Computed values

a free-standing (101) film of 6 cation layers cut from tetragonal (P42/nmc) HfO2, indexed on a 3.6 × 3.6 × 5.2 Å cell, bare, doped with 1 Al for Hf and 1 interstitial H per 45 Å² cell, dopants in the middle layers by LDA on r2SCAN+rVV10 geometries (remark: not checked against measurements; the doped film is only metastable) -> dopant solution energy (sources: corundum and H2O, sink: monoclinic HfO2) 1.036 eV per Al, unsigned change in vacuum-level step relative to the undoped film 0.05 eV